Relaxed structures from a DFT study of HCOOH adsorbed on Ru(0001) precovered with 2.5 acac per nm²

They can include metastable forms and reference structures, such as a clean host or a free molecule. Learned potentials proposed many of the starting structures, and made any amorphous part.

A slab (C21H30O10Ru100), relaxed in rev-vdW-DF2 with the first 50 atoms held:
161
Lattice="13.5531 0 0 -6.7765 11.7373 0 0 0 25" pbc="T T F"
Ru 0 1.565 6
Ru 2.711 1.565 6
Ru 5.421 1.565 6
Ru 8.132 1.565 6
Ru 10.842 1.565 6
Ru -1.355 3.912 6
Ru 1.355 3.912 6
Ru 4.066 3.912 6
Ru 6.777 3.912 6
Ru 9.487 3.912 6
Ru -2.711 6.26 6
Ru 0 6.26 6
Ru 2.711 6.26 6
Ru 5.421 6.26 6
Ru 8.132 6.26 6
Ru -4.066 8.607 6
Ru -1.355 8.607 6
Ru 1.355 8.607 6
Ru 4.066 8.607 6
Ru 6.776 8.607 6
Ru -5.421 10.955 6
Ru -2.711 10.955 6
Ru 0 10.955 6
Ru 2.711 10.955 6
Ru 5.421 10.955 6
Ru 1.355 0.782 8.138
Ru 4.066 0.782 8.138
Ru 6.777 0.782 8.138
Ru 9.487 0.782 8.138
Ru 12.198 0.782 8.138
Ru 0 3.13 8.138
Ru 2.711 3.13 8.138
Ru 5.421 3.13 8.138
Ru 8.132 3.13 8.138
Ru 10.843 3.13 8.138
Ru -1.355 5.477 8.138
Ru 1.355 5.477 8.138
Ru 4.066 5.477 8.138
Ru 6.777 5.477 8.138
Ru 9.487 5.477 8.138
Ru -2.711 7.825 8.138
Ru 0 7.825 8.138
Ru 2.711 7.825 8.138
Ru 5.421 7.825 8.138
Ru 8.132 7.825 8.138
Ru -4.066 10.172 8.138
Ru -1.355 10.172 8.138
Ru 1.355 10.172 8.138
Ru 4.066 10.172 8.138
Ru 6.777 10.172 8.138
Ru 0.015 1.573 10.273
Ru 2.713 1.56 10.258
Ru 5.434 1.565 10.284
Ru 8.125 1.567 10.253
Ru 10.851 1.574 10.255
Ru -1.356 3.914 10.327
Ru 1.341 3.903 10.278
Ru 4.063 3.905 10.276
Ru 6.759 3.917 10.259
Ru 9.487 3.909 10.266
Ru -2.708 6.262 10.281
Ru -0.009 6.259 10.29
Ru 2.717 6.259 10.282
Ru 5.414 6.266 10.272
Ru 8.119 6.272 10.262
Ru -4.064 8.612 10.286
Ru -1.362 8.607 10.28
Ru 1.356 8.598 10.288
Ru 4.067 8.596 10.274
Ru 6.77 8.604 10.288
Ru -5.412 10.949 10.256
Ru 2.701 10.95 10.257
Ru -2.72 10.961 10.269
Ru 0.005 10.956 10.276
Ru 5.43 10.956 10.266
Ru 4.097 0.796 12.312
Ru 9.514 0.787 12.322
Ru 12.178 0.773 12.289
Ru 2.748 3.093 12.301
Ru 5.42 3.112 12.314
Ru 8.16 3.177 12.338
Ru 4.082 5.434 12.343
Ru 6.812 5.476 12.305
Ru 9.434 5.499 12.305
Ru 0 7.834 12.344
Ru 2.741 7.82 12.339
Ru 8.126 7.825 12.317
Ru -1.376 10.2 12.316
Ru 1.362 10.185 12.344
Ru 4.101 10.211 12.316
Ru 6.786 10.18 12.299
Ru 1.337 0.784 12.444
Ru 6.785 0.781 12.43
Ru 0.006 3.076 12.385
Ru 10.761 3.118 12.368
Ru 1.371 5.442 12.354
Ru -1.391 5.475 12.41
Ru -2.728 7.836 12.365
Ru -4.071 10.204 12.384
Ru 5.462 7.807 12.483
O 9.231 2.799 14.099
H 1.995 5.594 14.155
C 9.087 1.411 14.347
C 1.176 1.669 14.434
O 0.183 2.591 14.398
O 0.024 7.644 14.387
O 3.112 7.863 14.366
C 4.403 8.251 14.412
O 1.322 10.411 14.362
H 4.01 10.419 14.407
C 0.769 0.236 14.461
C 7.644 1.03 14.495
O 4.3 5.245 14.463
C -0.111 6.347 14.49
O -2.752 7.695 14.46
O -4.223 10.367 14.515
C -1.402 5.701 14.616
C 0.459 11.402 14.572
C -2.634 6.439 14.732
C 5.49 7.302 14.655
H -1.32 10.142 14.709
H 13.268 0.158 14.772
H 2.831 3.048 14.812
C 1.098 5.55 14.878
H 6.996 1.767 14.991
H -1.398 4.693 15.04
C 5.187 5.944 15.039
C 4.588 9.637 14.972
H 5.644 9.927 15.015
H 0.863 4.508 15.116
H 8.813 6.21 15.107
C -5.144 10.975 15.116
H 3.183 1.349 15.226
C 2.394 2.115 15.218
H 6.357 7.732 15.165
C -0.821 10.979 15.248
H 11.046 1.19 15.264
H 9.754 4.686 15.329
H 5.247 0.071 15.363
C 9.766 5.78 15.448
C 9.984 1.013 15.502
H 6.816 4.784 15.745
H 1.603 6.057 15.717
H 2.185 8.338 15.744
H 3.051 11.699 15.771
H 4.149 9.68 15.987
C 5.936 5.303 16.169
H -0.562 10.558 16.236
H 2.089 2.336 16.26
H 9.724 1.634 16.381
H 9.878 6.015 16.523
H 5.298 4.547 16.645
C -5.359 10.663 16.569
O 1.831 8.51 16.679
H 7.187 10.237 16.716
H 6.275 6.036 16.91
H -4.607 9.946 16.921
H -5.321 11.585 17.171
O 3.626 7.304 17.394
C 2.608 7.942 17.594
H 2.2 8.13 18.609

A slab (C21H30O10Ru100), relaxed in rev-vdW-DF2 with the first 50 atoms held:
161
Lattice="13.5531 0 0 -6.7765 11.7373 0 0 0 25" pbc="T T F"
Ru 0 1.565 6
Ru 2.711 1.565 6
Ru 5.421 1.565 6
Ru 8.132 1.565 6
Ru 10.842 1.565 6
Ru -1.355 3.912 6
Ru 1.355 3.912 6
Ru 4.066 3.912 6
Ru 6.777 3.912 6
Ru 9.487 3.912 6
Ru -2.711 6.26 6
Ru 0 6.26 6
Ru 2.711 6.26 6
Ru 5.421 6.26 6
Ru 8.132 6.26 6
Ru -4.066 8.607 6
Ru -1.355 8.607 6
Ru 1.355 8.607 6
Ru 4.066 8.607 6
Ru 6.776 8.607 6
Ru -5.421 10.955 6
Ru -2.711 10.955 6
Ru 0 10.955 6
Ru 2.711 10.955 6
Ru 5.421 10.955 6
Ru 1.355 0.782 8.138
Ru 4.066 0.782 8.138
Ru 6.777 0.782 8.138
Ru 9.487 0.782 8.138
Ru 12.198 0.782 8.138
Ru 0 3.13 8.138
Ru 2.711 3.13 8.138
Ru 5.421 3.13 8.138
Ru 8.132 3.13 8.138
Ru 10.843 3.13 8.138
Ru -1.355 5.477 8.138
Ru 1.355 5.477 8.138
Ru 4.066 5.477 8.138
Ru 6.777 5.477 8.138
Ru 9.487 5.477 8.138
Ru -2.711 7.825 8.138
Ru 0 7.825 8.138
Ru 2.711 7.825 8.138
Ru 5.421 7.825 8.138
Ru 8.132 7.825 8.138
Ru -4.066 10.172 8.138
Ru -1.355 10.172 8.138
Ru 1.355 10.172 8.138
Ru 4.066 10.172 8.138
Ru 6.777 10.172 8.138
Ru 0.013 1.57 10.273
Ru 2.71 1.56 10.259
Ru 5.432 1.566 10.285
Ru 8.126 1.567 10.253
Ru 10.85 1.573 10.259
Ru -1.357 3.913 10.32
Ru 1.34 3.902 10.276
Ru 4.062 3.907 10.277
Ru 6.757 3.916 10.257
Ru 9.488 3.911 10.263
Ru -2.7 6.264 10.277
Ru -0.007 6.262 10.284
Ru 2.716 6.257 10.279
Ru 5.416 6.266 10.275
Ru 8.122 6.272 10.261
Ru -4.064 8.613 10.287
Ru -1.363 8.611 10.275
Ru 1.357 8.602 10.288
Ru 4.068 8.598 10.283
Ru 6.77 8.606 10.292
Ru -5.414 10.946 10.253
Ru 2.698 10.949 10.259
Ru -2.72 10.96 10.268
Ru 0.005 10.958 10.276
Ru 5.429 10.955 10.272
Ru 4.091 0.797 12.313
Ru 9.512 0.794 12.328
Ru 12.176 0.773 12.291
Ru 2.745 3.094 12.301
Ru 5.413 3.112 12.314
Ru 8.161 3.182 12.332
Ru 4.083 5.435 12.344
Ru 6.824 5.476 12.305
Ru 9.449 5.506 12.293
Ru -0.012 7.844 12.34
Ru 2.732 7.808 12.333
Ru 8.13 7.817 12.318
Ru -1.381 10.2 12.31
Ru 4.095 10.208 12.336
Ru 6.786 10.181 12.306
Ru 1.339 0.785 12.442
Ru 6.778 0.788 12.438
Ru 0.001 3.073 12.382
Ru 10.756 3.126 12.371
Ru 1.366 5.438 12.35
Ru -1.381 5.475 12.399
Ru -2.724 7.834 12.366
Ru -4.068 10.202 12.385
Ru 1.344 10.193 12.353
Ru 5.461 7.808 12.458
O 9.264 2.849 14.09
H 1.965 5.561 14.148
C 9.105 1.457 14.344
H 3.736 10.418 14.31
C 0.726 0.194 14.439
C 1.143 1.633 14.427
O 0.152 2.557 14.39
C -0.17 6.311 14.435
O -0.052 7.631 14.393
O 3.007 7.769 14.352
C 4.237 8.254 14.442
O 1.208 10.455 14.37
C 7.656 1.107 14.489
O 4.351 5.267 14.463
O -2.905 7.578 14.479
O -4.247 10.348 14.515
C -1.46 5.663 14.596
C 0.402 11.502 14.572
H 13.223 0.126 14.747
C 5.396 7.409 14.677
C 1.047 5.535 14.848
H -1.41 10.32 14.834
H 2.789 3.001 14.857
C 4.296 9.669 14.95
H 7.029 1.871 14.97
C 5.27 6.003 14.954
C -2.615 6.453 14.981
H 0.817 4.499 15.111
H -1.41 4.67 15.055
H 5.314 10.025 15.135
C -5.2 10.926 15.097
C 2.344 2.064 15.245
H 6.246 7.9 15.159
H 5.22 0.297 15.35
H 11.055 1.211 15.276
H 3.13 1.296 15.257
H 6.99 4.79 15.277
C -0.878 11.173 15.302
C 9.988 1.068 15.514
H 1.531 6.075 15.68
H 9.804 0.032 15.816
H 9.712 4.892 15.761
H 0.708 8.358 15.768
C 6.239 5.33 15.886
H 3.693 9.708 15.876
C 10.055 5.9 16.058
H 9.192 6.559 16.215
H 2.017 2.27 16.284
H -0.619 10.849 16.327
H 9.741 1.722 16.372
H 5.702 4.577 16.48
H 6.762 6.037 16.542
C -5.456 10.58 16.536
O 0.992 8.618 16.703
H 7.061 10.224 16.662
H -4.756 9.806 16.873
H -2.918 5.799 16.989
H -5.359 11.479 17.167
O -0.613 7.162 17.404
C 0.262 7.979 17.613
H 0.568 8.295 18.633

A slab (C21H30O10Ru100), relaxed in rev-vdW-DF2 with the first 50 atoms held:
161
Lattice="13.5531 0 0 -6.7765 11.7373 0 0 0 25" pbc="T T F"
Ru 0 1.565 6
Ru 2.711 1.565 6
Ru 5.421 1.565 6
Ru 8.132 1.565 6
Ru 10.842 1.565 6
Ru -1.355 3.912 6
Ru 1.355 3.912 6
Ru 4.066 3.912 6
Ru 6.777 3.912 6
Ru 9.487 3.912 6
Ru -2.711 6.26 6
Ru 0 6.26 6
Ru 2.711 6.26 6
Ru 5.421 6.26 6
Ru 8.132 6.26 6
Ru -4.066 8.607 6
Ru -1.355 8.607 6
Ru 1.355 8.607 6
Ru 4.066 8.607 6
Ru 6.776 8.607 6
Ru -5.421 10.955 6
Ru -2.711 10.955 6
Ru 0 10.955 6
Ru 2.711 10.955 6
Ru 5.421 10.955 6
Ru 1.355 0.782 8.138
Ru 4.066 0.782 8.138
Ru 6.777 0.782 8.138
Ru 9.487 0.782 8.138
Ru 12.198 0.782 8.138
Ru 0 3.13 8.138
Ru 2.711 3.13 8.138
Ru 5.421 3.13 8.138
Ru 8.132 3.13 8.138
Ru 10.843 3.13 8.138
Ru -1.355 5.477 8.138
Ru 1.355 5.477 8.138
Ru 4.066 5.477 8.138
Ru 6.777 5.477 8.138
Ru 9.487 5.477 8.138
Ru -2.711 7.825 8.138
Ru 0 7.825 8.138
Ru 2.711 7.825 8.138
Ru 5.421 7.825 8.138
Ru 8.132 7.825 8.138
Ru -4.066 10.172 8.138
Ru -1.355 10.172 8.138
Ru 1.355 10.172 8.138
Ru 4.066 10.172 8.138
Ru 6.777 10.172 8.138
Ru 6.779 3.91 10.249
Ru -0.01 1.551 10.305
Ru 2.71 1.559 10.276
Ru 5.427 1.562 10.269
Ru 8.123 1.564 10.262
Ru 10.848 1.557 10.284
Ru -1.342 3.919 10.286
Ru 1.347 3.908 10.275
Ru 4.058 3.903 10.279
Ru 9.502 3.91 10.265
Ru 0.004 6.246 10.267
Ru -2.699 6.254 10.277
Ru 2.706 6.262 10.289
Ru 5.421 6.257 10.26
Ru 8.143 6.257 10.262
Ru -4.057 8.616 10.273
Ru -1.364 8.599 10.268
Ru 1.354 8.603 10.273
Ru 4.073 8.602 10.258
Ru 6.776 8.604 10.26
Ru 5.417 10.948 10.295
Ru -5.42 10.953 10.275
Ru -2.721 10.96 10.28
Ru -0.001 10.957 10.275
Ru 2.705 10.965 10.261
Ru 1.398 0.794 12.34
Ru 4.121 0.795 12.343
Ru 9.42 0.805 12.338
Ru 2.711 3.123 12.307
Ru 10.838 3.136 12.311
Ru 1.361 5.449 12.347
Ru 9.494 5.444 12.306
Ru 4.057 5.471 12.341
Ru 6.806 5.494 12.324
Ru -2.687 7.825 12.299
Ru 8.169 7.806 12.333
Ru -0.027 7.854 12.326
Ru 2.718 7.85 12.335
Ru -1.338 10.133 12.296
Ru 6.799 10.138 12.338
Ru 1.33 10.153 12.298
Ru 12.138 0.748 12.387
Ru 0.005 3.095 12.361
Ru 5.416 3.132 12.364
Ru 8.151 3.169 12.359
Ru 5.448 7.759 12.357
Ru 4.056 10.141 12.375
Ru -4.02 10.16 12.44
Ru 6.76 0.707 12.467
Ru -1.374 5.47 12.486
O 5.333 0.943 14.108
O 8.157 1 14.077
H 1.128 1.104 14.349
C 8.052 2.365 14.348
O 6.572 5.868 14.302
C 5.577 6.757 14.302
C 5.423 2.313 14.38
O 1.09 5.55 14.361
C -0.169 5.995 14.403
O 8.595 7.655 14.429
H 0.251 8.158 14.4
O 2.796 8.155 14.428
O 7.18 10.145 14.364
C -5.143 10.663 14.387
O 11.89 0.546 14.532
C 6.722 2.933 14.468
O -0.114 3.005 14.481
O 4.306 6.003 14.463
C 4.383 9.984 14.502
C -1.294 5.062 14.635
H 3.614 6.707 14.641
H 5.183 9.245 14.636
C 3.051 9.451 14.598
C -3.966 9.813 14.617
H 0.986 10.162 14.767
C 1.7 0.33 14.94
H 3.341 2.683 14.888
H 6.702 3.934 14.908
H 10.103 2.549 14.977
C -0.3 7.381 14.992
H 2.725 0.671 15.1
H 5.641 7.48 15.147
H -1.34 7.697 15.115
C -4.229 8.461 15.064
H -3.137 10.32 15.123
C -0.834 3.784 15.15
H -2.121 5.505 15.2
C 4.779 11.255 15.159
C 4.35 2.83 15.312
C 9.1 2.844 15.329
C 1.955 10.202 15.304
H 9.062 3.938 15.431
H 4.478 3.904 15.492
H 2.191 11.258 15.465
H 1.143 0.346 15.897
H 0.232 7.39 15.963
H 4.402 2.288 16.276
H 8.93 2.384 16.323
H 1.793 9.694 16.274
C -3.736 8.021 16.417
H -3.63 6.928 16.455
C -1.067 3.464 16.6
H -2.794 8.514 16.692
C 4.872 11.27 16.659
H -0.695 2.459 16.831
H 11.418 3.541 16.851
H 5.796 10.734 16.939
H 11.7 0.558 17.044
H 4.034 10.73 17.12
H -0.531 4.203 17.219
H -4.493 8.312 17.167

A slab (C21H30O10Ru100), relaxed in rev-vdW-DF2 with the first 50 atoms held:
161
Lattice="13.5531 0 0 -6.7765 11.7373 0 0 0 25" pbc="T T F"
Ru 0 1.565 6
Ru 2.711 1.565 6
Ru 5.421 1.565 6
Ru 8.132 1.565 6
Ru 10.842 1.565 6
Ru -1.355 3.912 6
Ru 1.355 3.912 6
Ru 4.066 3.912 6
Ru 6.777 3.912 6
Ru 9.487 3.912 6
Ru -2.711 6.26 6
Ru 0 6.26 6
Ru 2.711 6.26 6
Ru 5.421 6.26 6
Ru 8.132 6.26 6
Ru -4.066 8.607 6
Ru -1.355 8.607 6
Ru 1.355 8.607 6
Ru 4.066 8.607 6
Ru 6.776 8.607 6
Ru -5.421 10.955 6
Ru -2.711 10.955 6
Ru 0 10.955 6
Ru 2.711 10.955 6
Ru 5.421 10.955 6
Ru 1.355 0.782 8.138
Ru 4.066 0.782 8.138
Ru 6.777 0.782 8.138
Ru 9.487 0.782 8.138
Ru 12.198 0.782 8.138
Ru 0 3.13 8.138
Ru 2.711 3.13 8.138
Ru 5.421 3.13 8.138
Ru 8.132 3.13 8.138
Ru 10.843 3.13 8.138
Ru -1.355 5.477 8.138
Ru 1.355 5.477 8.138
Ru 4.066 5.477 8.138
Ru 6.777 5.477 8.138
Ru 9.487 5.477 8.138
Ru -2.711 7.825 8.138
Ru 0 7.825 8.138
Ru 2.711 7.825 8.138
Ru 5.421 7.825 8.138
Ru 8.132 7.825 8.138
Ru -4.066 10.172 8.138
Ru -1.355 10.172 8.138
Ru 1.355 10.172 8.138
Ru 4.066 10.172 8.138
Ru 6.777 10.172 8.138
Ru 0.015 1.573 10.273
Ru 2.713 1.559 10.258
Ru 5.434 1.565 10.284
Ru 8.125 1.567 10.253
Ru 10.851 1.574 10.255
Ru -1.356 3.914 10.326
Ru 1.341 3.903 10.278
Ru 4.063 3.905 10.276
Ru 6.759 3.917 10.258
Ru 9.487 3.909 10.266
Ru -2.708 6.262 10.281
Ru -0.009 6.259 10.29
Ru 2.717 6.259 10.282
Ru 5.414 6.266 10.272
Ru 8.119 6.272 10.261
Ru -4.064 8.612 10.286
Ru -1.363 8.607 10.28
Ru 1.356 8.598 10.288
Ru 4.067 8.596 10.274
Ru 6.77 8.604 10.288
Ru -5.412 10.949 10.256
Ru 2.701 10.95 10.257
Ru -2.72 10.961 10.269
Ru 0.005 10.956 10.276
Ru 5.43 10.956 10.266
Ru 4.097 0.795 12.312
Ru 9.514 0.787 12.323
Ru 12.178 0.773 12.289
Ru 2.748 3.093 12.301
Ru 5.42 3.112 12.314
Ru 8.16 3.177 12.338
Ru 4.082 5.434 12.343
Ru 6.812 5.475 12.304
Ru 9.434 5.499 12.305
Ru 0 7.834 12.344
Ru 2.741 7.82 12.339
Ru 8.127 7.825 12.317
Ru -1.377 10.2 12.316
Ru 1.362 10.184 12.343
Ru 4.101 10.211 12.316
Ru 6.786 10.18 12.299
Ru 1.337 0.785 12.443
Ru 6.785 0.781 12.429
Ru 0.006 3.076 12.385
Ru 10.761 3.118 12.368
Ru 1.371 5.442 12.354
Ru -1.391 5.475 12.41
Ru -2.728 7.836 12.365
Ru -4.071 10.204 12.384
Ru 5.462 7.808 12.483
O 9.229 2.797 14.099
H 1.998 5.59 14.152
C 9.085 1.409 14.348
C 1.178 1.671 14.433
O 0.187 2.593 14.398
O 0.027 7.643 14.387
O 3.111 7.862 14.366
C 4.402 8.251 14.413
O 1.321 10.41 14.362
H 4.007 10.418 14.408
C 0.77 0.238 14.461
C 7.642 1.027 14.495
O 4.301 5.245 14.462
C -0.108 6.346 14.489
O -2.75 7.692 14.46
O -4.225 10.365 14.516
C -1.398 5.699 14.615
C 0.457 11.4 14.572
C -2.631 6.436 14.73
C 5.489 7.303 14.656
H -1.321 10.138 14.704
H 13.269 0.162 14.771
H 2.836 3.048 14.812
C 1.101 5.548 14.876
H 6.993 1.764 14.991
H -1.394 4.691 15.039
C 5.191 5.943 15.037
C 4.586 9.637 14.973
H 5.641 9.928 15.016
H 0.866 4.508 15.118
H 8.814 6.19 15.084
C -5.145 10.975 15.116
H 3.186 1.348 15.223
C 2.397 2.115 15.217
H 6.357 7.733 15.165
C -0.823 10.974 15.245
H 11.044 1.188 15.265
H 9.766 4.679 15.335
H 5.244 0.067 15.361
C 9.768 5.774 15.441
C 9.982 1.011 15.503
H 6.798 4.744 15.726
H 1.611 6.057 15.712
H 2.179 8.341 15.741
H 3.049 11.697 15.772
H 4.147 9.68 15.988
C 5.944 5.298 16.16
H -0.565 10.551 16.233
H 2.093 2.335 16.26
H 9.721 1.632 16.382
H 9.865 6.024 16.514
C -5.359 10.669 16.571
H 5.293 4.57 16.662
O 1.829 8.516 16.677
H 7.17 10.291 16.73
H 6.322 6.03 16.884
H -4.635 9.92 16.914
H -5.27 11.588 17.172
O 3.607 7.281 17.387
C 2.6 7.935 17.59
H 2.196 8.127 18.606
